DFT results

We ran LDA on Ga₅FeTa (P4/mmm, tetragonal) ((001) biaxial strain, ε = -2.25%) and found that its atomic volume is 14.4 Å³ per atom.

When Au₃Ag₂MgSr (C2, monoclinic) is calculated with HSE06, the calculated band gap is 0.00 eV.

We ran rVV10 on ordered Zr₀.₂Ti₀.₈Se₂ (P3̄m1, trigonal) (in the unit cell of ZrTi₄S₁₀) and found that its electronic DOS in a window of about ±0.4 eV centered on the Fermi energy is 0.360 states/eV per atom, its Voigt–Reuss–Hill shear modulus is 42.37 GPa, its Hill-averaged Young's modulus is 107.9 GPa, its stiffness matrix element C11 is 147.1 GPa, its stiffness matrix element C12 is 45.42 GPa and its stiffness matrix element C13 is 48.52 GPa.

When SmSeF (R-3m) is calculated with PBEsol, the atomic volume is 22.1 Å³ per atom.

When Ga₂La (P6/mmm, hexagonal) ((112̄0) biaxial strain, ε = -1.2%) is calculated with PBEsol, the calculated band gap is 0.00 eV. When unstrained Ga2La (P6/mmm) is measured, the band gap is 0 eV (a metal, no gap).

When AgCoBa₂N (P4/mmm, tetragonal) is calculated with r2SCAN, the bulk modulus is 61 GPa.

When ordered Mg₀.₅Cd₀.₅S (P4/mmm, tetragonal) (pressure: 12 GPa) is calculated with HSE06, the volumetric strain is -10.90 %.

We ran r2SCAN on TiPb₂O₄ (I4/mmm, tetragonal) and found that its calculated direct band gap is 1.805 eV.